At the r²SCAN+SOC level, Ta substituting for Ti in gamma-TiAl (P4/mmm) (1 in 16) (remark: doubtful: it includes the strain energy of another functional's geometry) shows a substitution energy of 0.25 eV.
According to mBEEF, InIrO4 (P2_1/c) has a formation energy of -1.15 eV per atom.
At the vdW-DF-cx level, SnCu4Pt3 (P-1) shows a density of states within about 0.4 eV of the Fermi level of 0.342 states/eV per atom.
At the GGA-PBEsol level, the (110) facet of GaIn2As3 (C222_1) (5.7 Å film) shows an ionization energy of 4.44 eV.